Simulation summary

- CrSi2-type TaGe2 (0001) surface, 9.0 Å thick: PBE electronic DOS in a window of about ±0.2 eV centered on the Fermi energy 0.834 states/eV per atom
- WAl12 (Im-3), (001) surface, 11.3 Å film: PET-OMAD-S (machine-learned potential) surface energy per unit area 1.29 J/m^2
- HfTa2Mo2C5 (hafnium tantalum molybdenum carbide) (C2/m): PBE calculated band gap E_g 0.00 eV
- Sn2GeSeTe2 (11-20) surface (P3m1), 6.4 Å thick: HSE06@PBE E_vac − E_CBM 4.04 eV
- FeNi2 intermetallic (I4/mmm), (110) surface plane, 5.3 Å thick: PBE magnetization M 1.39 μB/atom
- TiAl2GaO6 (titanium aluminum gallium oxide) (R3): optB88-vdW (remark: doubtful: it includes the strain energy of another functional's geometry) ΔE_mix vs. R3 TiAl3O6 and R3 TiGa3O6 9.540 meV/atom
- Ga2TeSe, nanosheet: PBE+D3(BJ) (remark: doubtful) ionization potential 5.46 eV
- Sn2S3Se (Pm), nanosheet, 1 monolayer: vdW-DF-cx (remark: doubtful) E_vac − E_CBM 5.33 eV
- Mo3Mn3Pt2 intermetallic (P-6m2): PBEsol E_f -0.10 eV/atom
- CoPtNi intermetallic (P4/nmm): EAM (force field) (remark: without LO-TO splitting) maximum zone-center phonon frequency (no LO-TO splitting) 283 1/cm
- HgMgSeTe (11-20) surface (R3m), 11.1 Å thick: SevenNet-0 (machine-learned potential) surface energy per unit area 0.21 J/m^2
- Ni2GaSb (nickel gallium antimonide) (Pmn2_1): PBEsol E_f -0.27 eV/atom